Within rVV10, the V_Te^{0} defect (site 1 of 3) in monoclinic TaW3S5Te3 [Pm, #6] (24-atom cell) is found to have an electronic DOS in a window of about ±0.4 eV centered on the Fermi energy of 0.427 states/eV per atom.

The As_Ti defect in MoSi2-type Ti2Pd [I4/mmm, #139] (1 in 18) was studied in r²SCAN, where its electronic DOS in a window of about ±0.4 eV centered on the Fermi energy equals 0.746 states/eV per atom.

Within AM05, the Cu_La^{0} defect (12-fold site) in orthorhombic La3PdCu3 [Imm2, #44] (35-atom cell) is found to have an electronic DOS in a window of about ±0.4 eV centered on the Fermi energy of 0.809 states/eV per atom.

Within MGGAC, tetragonal MgLa2Al [P4/mmm, #123] is found to have an electronic DOS in a window of about ±0.4 eV centered on the Fermi energy of 0.661 states/eV per atom.

Within r2SCAN+D3(BJ)-ATM, the Kr_i^{0} defect in cubic Sc6In2N [Fm-3m, #225] (36-atom cell) is found to have an electronic DOS in a window of about ±0.4 eV centered on the Fermi energy of 0.787 states/eV per atom.

Within r²SCAN, the Ru_Cu^{0} defect in trigonal Ba3RuCu2O9 [P-3m1, #164] (30-atom cell) is found to have an electronic DOS in a window of about ±0.4 eV centered on the Fermi energy of 0.404 states/eV per atom, a spin polarization near the Fermi level of 40.04 %, a net μ_spin per cell of 9.008 μB and a maximum local spin moment of 1.532 μB.

orthorhombic Sr6AgIn [Fmmm, #69] was studied in r²SCAN, where its electronic DOS in a window of about ±0.4 eV centered on the Fermi energy equals 0.898 states/eV per atom.

Within MS-PBEl, Sr3Zn6Ga3PbGe2 [Fmm2] is found to have an electronic DOS in a window of about ±0.4 eV centered on the Fermi energy of 0.258 states/eV per atom.

Hf2Au8Zn [Immm] was studied in PBEsol, where its electronic DOS in a window of about ±0.4 eV centered on the Fermi energy equals 0.309 states/eV per atom, its Voigt–Reuss–Hill shear modulus equals 37.07 GPa, its E_VRH equals 103.3 GPa, its ν_VRH equals 0.393, its vL (polycrystal) equals 3.509 km s⁻¹ and its isotropic aggregate VS equals 1.471 km s⁻¹.

tetragonal MgAg6Al [P4/mmm, #123] was studied in optPBE-vdW, where its electronic DOS in a window of about ±0.4 eV centered on the Fermi energy equals 0.282 states/eV per atom.

Within PBEsol, the Pd_La^{0} defect (15-fold site) in orthorhombic La3Pd [Cmcm, #63] (24-atom cell) is found to have an electronic DOS in a window of about ±0.4 eV centered on the Fermi energy of 1.275 states/eV per atom.

The Ta_Ti defect (next to 1 C) in monoclinic Ti3GaC [C2/m, #12] (1 in 18) was studied in optB88-vdW, where its electronic DOS in a window of about ±0.4 eV centered on the Fermi energy equals 0.774 states/eV per atom.

Within r2SCAN+SOC, the W_Si defect in hexagonal pentaniobium trisilicide (1 in 12) is found to have an electronic DOS in a window of about ±0.4 eV centered on the Fermi energy of 0.610 states/eV per atom.

The In_Mg defect in cubic SrCa3Mg [Pm-3m, #221] (1 in 6) was studied in PBEsol, where its electronic DOS in a window of about ±0.4 eV centered on the Fermi energy equals 1.067 states/eV per atom.

Within LDA, the V_La^{0} defect in tetragonal La2AgBi [P4/mmm, #123] (32-atom cell) is found to have an electronic DOS in a window of about ±0.4 eV centered on the Fermi energy of 0.807 states/eV per atom.

Within vdW-DF-cx, tetragonal Hf5Co2Au [I4/mcm, #140] is found to have an electronic DOS in a window of about ±0.4 eV centered on the Fermi energy of 1.012 states/eV per atom.

Within MS1, tetragonal La2Cu2O5 [P42/m, #84] is found to have an electronic DOS in a window of about ±0.4 eV centered on the Fermi energy of 0.354 states/eV per atom.

Within r2SCAN+rVV10, the Y_Sc defect in cubic LaScAl2 [Fm-3m, #225] (1 in 8) is found to have an electronic DOS in a window of about ±0.4 eV centered on the Fermi energy of 0.439 states/eV per atom.

Within rev-vdW-DF2, the Cl_Se defect (8-fold site) in orthorhombic Pd3Se2 [Cmcm, #63] (1 in 12) is found to have an electronic DOS in a window of about ±0.4 eV centered on the Fermi energy of 0.617 states/eV per atom.

Within HSE06, the V_Sc^{0} defect in orthorhombic ScCoH3 [Cmcm, #63] (40-atom cell) is found to have an electronic DOS in a window of about ±0.4 eV centered on the Fermi energy of 0.108 states/eV per atom.

Within r2SCAN+SOC, the Nb_Al^{0} defect (site 2 of 2) in orthorhombic Nb12Al3Sn [Pmmm, #47] (32-atom cell) is found to have an electronic DOS in a window of about ±0.4 eV centered on the Fermi energy of 0.993 states/eV per atom.

Within rev-vdW-DF2, Ti2WGe2 [P4/mbm] is found to have an electronic DOS in a window of about ±0.4 eV centered on the Fermi energy of 0.456 states/eV per atom.

Within PBEsol, tetragonal Hf3Cu5 [P4/mmm, #123] is found to have an electronic DOS in a window of about ±0.4 eV centered on the Fermi energy of 0.570 states/eV per atom.

A neutral Au-on-Ga antisite (site 2 of 3) in La2IrAu3Ga4 [P-4m2] (30-atom cell) was studied in BEEF-vdW, where its electronic DOS in a window of about ±0.4 eV centered on the Fermi energy equals 0.598 states/eV per atom.